First-principles data

According to PBEsol on rescaled r2SCAN geometries, a pair of substitutional F and S atoms on the Cu sublattice of Cu [Fm-3m] (108-site supercell, 3.74 Å apart, on lattice sites 4.37 Å apart, sharing 2 host neighbours) (remark: the same calculation in r2SCAN missed its lab check on indium's pairs in Cu and Ag) has a binding energy (positive for attraction) of -0.008 eV.
At the PBEsol on rescaled r2SCAN geometries level, interstitial N paired with F sitting off-centre in the Al vacancy in Al [Fm-3m] (108-site supercell, 2.69 Å apart, sharing 1 host neighbour, F beside 3 Al, N beside 4 Al) (remark: not checked against measurements; takes r2SCAN's k-mesh correction, which is too large for this functional; may include binding to the vacancy beside F; the interaction reaches far, so further shells and periodic images may matter) shows a binding energy (positive for attraction) of 0.328 eV.
At the r2SCAN+rVV10 level, one Mo atom on suspended single-layer h-BN with a 21.8° tilt GB made of 5-7 rings, B-B bonded (remark: this method missed its lab check) shows a depth of the deepest binding site below the free-atom energy (positive if bound) of 0.66 eV, a relative energy of the permeation transition state (reference: isolated atom) of 2.50 eV, an energy relative to bulk Mo at its deepest site of 5.34 eV, an energy at the through-sheet saddle point with respect to bulk molybdenum of 8.49 eV, an energy at the most stable site relative to an adatom on the pristine sheet of -0.41 eV and a saddle-point energy for permeation through the sheet, relative to an adatom on the pristine sheet of 2.75 eV.